bixbyite In2O3 (Ia-3), interstitial O next to interstitial O, charge +1, spin 1/2, about C1 symmetry, nucleus: In with 6 O at 2.11 to 2.24 Å, 4.63 Å from the atom with the most spin / DD-PBE0 on HSE06 geometries (remark: the isotropic part lacks core polarization) / Fermi contact hyperfine parameter a of ¹¹⁵In: -6.07 MHz / ¹¹⁵In anisotropic HF coupling A_aniso (A∥ = A_iso + 2A_aniso): 0.27 MHz
ZnGaInO4 (P2/m, no. 10), indium-site vacancy, Ga and Zn ordered in rows, charge -1, spin 1, on the In site with 6 O at a mean 2.19 Å, about C2h symmetry, nucleus: In with 6 O at 2.09 to 2.26 Å, 2.23 Å from the atom with the most spin, mean of 4 alike / PBEsol on HSE06 geometries (remark: this charge is never the stable one; the isotropic part lacks core polarization) / Fermi contact hyperfine parameter a of ¹¹⁵In: -45.4 MHz / ¹¹⁵In anisotropic HF coupling A_aniso (A∥ = A_iso + 2A_aniso): -0.80 MHz
InP, indium-site vacancy, charge -2, spin 1/2, about C3v symmetry, nucleus: In with 4 P at 2.56 Å, 4.79 Å from the atom with the most spin, mean of 3 alike / r²SCAN on HSE06 geometries (remark: the isotropic part lacks core polarization; in a test radical the isotropic part was over 25% off the all-electron value) / Fermi contact hyperfine parameter a of ¹¹⁵In: -14.6 MHz / ¹¹⁵In anisotropic HF coupling A_aniso (A∥ = A_iso + 2A_aniso): -0.54 MHz